r2SCAN gives Zn3N2 (Fmmm) (-1.2% uniaxial strain along [001]) an atomic volume of 11.6 Å^3/atom.
HLE17 predicts that KAlSe2 (I4/mcm) (+1.2% biaxial strain in the (001) plane) has a calculated E$_{g}$^dir of 3.896 eV.
r2SCAN predicts that CaCo$_{2}$Ge$_{2}$ (I4/mmm) (constrained to the GdCo$_{2}$Ge$_{2}$ lattice) has a DOS within ~0.4 eV of E$_{F}$ of 0.466 states/eV per atom.
MS-PBEl predicts that VRhCoPd (Pmmm) (remark: doubtful) has a calculated band gap E$_{g}$ of 0.00 eV.
revTPSS gives TaAg$_{5}$ (P$\bar{6}$2m) a DOS within ~0.2 eV of E$_{F}$ of 0.434 states/eV per atom.
HSE06 gives ordered PbCd$_{3}$Se$_{3.5}$S$_{0.5}$ (Cm) a calculated E$_{g}$^dir of 1.377 eV.
SCAN0 gives rhombohedral lanthanum gallium oxide (at p = 4.5 GPa) a calculated band gap E$_{g}$ of 6.96 eV. Experiment gives LaGaO3 (orthorhombic perovskite, Pnma) at ambient pressure a band gap of 4.4 eV.
HSE06 gives Ge$_{4}$RuP$_{4}$ (P1) (-0.75% strain applied along the [100] axis) an a of 5.026 Å, a cell length b of 5.763 Å, a unit-cell parameter c of 6.328 Å, a ρ of 5.315 g/cm^3, a mean nearest-neighbour distance of 2.333 Å and a minimum distance from P to its nearest neighbors of 2.292 Å.
r2SCAN gives Sn$_{4}$Si$_{9}$C (Cm) (-0.8% strain applied along the [001] axis) an a of 17.01 Å, a cell length b of 3.916 Å, a unit-cell parameter c of 9.732 Å, a ρ of 4.063 g/cm^3, a mean nearest-neighbour distance of 2.299 Å and a minimum distance from C to its nearest neighbors of 1.924 Å.
HSE06@PBE gives Ge3Si (C2/m) (+1% uniaxial strain along [100]) a calculated band gap E$_{g}$ of 0.89 eV.
r2SCAN gives IrCoRhAl4 (Amm2) (-1% biaxial strain in the (001) plane) a longest Al bond length in the first coordination shell of 3.047 Å and a (001) out-of-plane strain of 0.581 %.
HSE06 predicts that dimagnesium silicate (P$\bar{3}$m1) has an absorption edge at α = 10 μm⁻¹ of 7.813 eV, a spectral reflectance at 589 nm of 5.187 %, a refractive index at 589 nm of 1.590, an extinction coefficient at 589 nm of 0.000, a refractive index at 193 nm of 1.738 and an extinction coefficient at 193 nm of 0.000. Experimentally, Mg2SiO4 (forsterite) has a refractive index of 1.67 (at 589 nm, single value for birefringent crystal).
TM gives TiMn$_{2}$Mg (P4/mmm) (remark: doubtful) a magnetic moment per atom of 0.93 μB per atom.
PBEsol predicts that Zr$_{5}$Mn$_{4}$Ru (P4/mmm) has a ρ of 8.113 g/cm^3, a mean nearest-neighbour distance of 2.735 Å, an a of 3.169 Å, a unit-cell parameter c of 15.84 Å and a Zr-site bond distance averaged over the first neighbor shell of 2.845 Å.
PET-OMat-S (machine-learned potential) predicts that MoRu$_{12}$ (Im$\bar{3}$) ((001) biaxial strain, ε$_{∥}$ = +1.5%, ε$_{⊥}$ = 0) has a total energy per atom referenced to zero strain of 12.34 meV per atom and a ⟨σ$_{∥}$⟩ (tension positive) of 8.715 GPa.
evGW@r2SCAN gives Li$_{8}$ZrSnO$_{8}$ (Amm2) a calculated band gap E$_{g}$ of 6.59 eV.
PBEsol+DMFT predicts that ordered Ba$_{1.5}$Sr$_{0.5}$Ti$_{2}$O$_{5}$ (I4/mmm) has a largest lasting magnetic moment of any d shell in the paramagnetic regime of 0.202 Bohr magnetons, an instantaneous d-shell moment (maximum over sites) of 1.306 Bohr magnetons and a mass enhancement m*/m of 1.350.
PBEsol predicts that Al$_{7}$AsSb$_{6}$ (I$\bar{4}$m2) has a ΔE$_{f}$ of -0.14 eV/atom.
HSE06 gives CuGa$_{4}$MnSe$_{8}$ (R3m) ((0001) biaxial strain, ε = +1.5%) a magnetic moment per atom of 0.28 μB per atom.
r2SCAN+rVV10 predicts that ordered Hf$_{0.5}$Zr$_{0.5}$Se$_{2}$ (P2/m) has a mean Hf-site bond distance (CN = 6) of 2.668 Å.
PET-OMat-S (machine-learned potential) predicts that PdPt3Si4 (P-1) has a ΔE$_{f}$ of -0.64 eV/atom.
SevenNet-0 (machine-learned potential) predicts that LuSiO (R-3m) has a C$_{44}$ of 60.00 GPa, a Voigt-Reuss-Hill Poisson ratio ν$_{VRH}$ of 0.336, a speed of sound (longitudinal, polycrystalline) of 5.121 km/s, a S-wave velocity of the polycrystalline material of 2.548 km/s and a θ$_{D}$^el of 337.6 K.
HSE06+D3 gives Te$_{2}$O$_{2}$SeS (Pm) ((001) biaxial strain, ε = +1%) an a of 4.459 Å, a cell length b of 3.628 Å, a unit-cell parameter c of 7.680 Å, a ρ of 5.365 g/cm^3, a mean nearest-neighbour distance of 2.121 Å and a minimum distance from S to its nearest neighbors of 2.494 Å.
HSE06 predicts that BiSbO$_{2}$Se (Cmmm) ((001) biaxial strain, ε = -2.25%) has a calculated band gap E$_{g}$ of 0.29 eV.
LDA (VWN) gives stannite CZGeS (I$\bar{4}$2m) (shear strain of +3% between the [001] and [100] directions) a calculated band gap E$_{g}$ of 0.36 eV. As measured, unstrained Cu2ZnGeS4 (stannite, I-42m) has a band gap of 2.25 eV (300 K, direct).
HSE06 gives B1 yttrium(III) nitride ((110) biaxial strain, ε = +0.8%) a ρ of 5.820 g/cm^3, a mean nearest-neighbour distance of 2.444 Å, a minimum distance from Y to its nearest neighbors of 2.444 Å, a longest Y bond length in the first coordination shell of 2.458 Å and a (110) out-of-plane strain of -0.373 %. Experimentally, unstrained YN (Fm-3m) has a density of 5.9 g/cm³.
PBEsol+D3(BJ) gives gold monosulfide (C2/m) (remark: doubtful: it relaxed to a cell whose proportions differ from the given one's by over 8%) a total energy with respect to the P21/c structure of -4.11 meV per atom.
r2SCAN predicts that U$_{2}$Cu$_{4}$Sb$_{5}$ (I4/mmm) has a DOS within ~0.4 eV of E$_{F}$ of 0.665 states/eV per atom, a spin polarization near the Fermi level of 56.07 % and a highest spin magnetic moment among all atomic sites of 2.395 Bohr magnetons.
r2SCAN predicts that Ti4NiGaN2 (P-6m2) (-1.5% uniaxial strain along [1-100], other dimensions held) has a mean nearest-neighbour distance of 2.211 Å, a minimum distance from Ga to its nearest neighbors of 2.754 Å and a longest Ga bond length in the first coordination shell of 2.973 Å.
r2SCAN predicts that Ba$_{3}$SSe$_{2}$ (Immm) (shear strain of +1.5% between the [001] and [100] directions) (remark: doubtful) has a CBM effective mass of 0.43 m₀.
HSE06 predicts that ilmenite-type zinc tin trioxide (R$\bar{3}$) has an absorption edge at α = 10 μm⁻¹ of 4.543 eV, a spectral reflectance at 589 nm of 10.60 %, a refractive index at 589 nm of 1.966, an extinction coefficient at 589 nm of 0.000, a refractive index at 193 nm of 2.164 and an extinction coefficient at 193 nm of 0.415.
HSE06 gives Pd$_{6}$CoAl$_{2}$ (Fmmm) (remark: not the ground state) a magnetic moment per atom of 0.31 μB per atom.